Computed values

formula, system, method, remark, result
AlN(10-10) with one NH2 adsorbed at each top-layer Al site and one H at each top-layer N site, "C atom (in CH5AlN; bonded to 3 H and Al) of the adsorbed product of the step N-AlMe2* + NH3 → N-AlMe(NH2)* + CH4 (earlier: AlMe3 monomer binds at N-H and loses Me as CH4), adsorbed at an areal density of 1.08/nm²", HSE06 ΔSCF on r2SCAN+rVV10 geometries, "its lab check passed, but had no case like this; the product may have lower forms", "C 1s binding energy (referenced to the vacuum level of the adsorbate-free surface, calibrated to one measured line) 287.88 eV"
"missing O atom with H added, near the boundary of amorphous Al2O3 on amorphous In3GaZn2O8", "d_int = 0.4 Å (in a-In3GaZn2O8, from interface #1)", DFT (r2SCAN), one site in one model; one charge is only metastable; the glass itself may hold the carrier; the passivant doesn't stay bonded at the defect; its depth differs with its charge; the same calculation in HSE06 missed its lab check, "E_t − E_v (+3/+1), a-In3GaZn2O8 1.70 eV"
H interstitial near the SiO2/Si(001) interface (model 2), "interface 2, 0.4 Å deep in Si, 2 bonded Si neighbours when charged +1, 1 when charged -1", DFT (r2SCAN), one site in one model; its depth differs with its charge; the same calculation in HSE06 missed its lab check, "disproportionation energy U_eff for 2 D^q → D^(q+1) + D^(q−1), q = 0 -0.07 eV"
amorphous InGaZnO4, "Zn atom (bonded to 6 O at 2.03 to 2.38 Å), defect-free, quenched sample 7", r2SCAN with semicore states, such values missed their lab check; a learned potential made the glass, electric quadrupole interaction constant C_Q(⁶⁷Zn) 22.2 MHz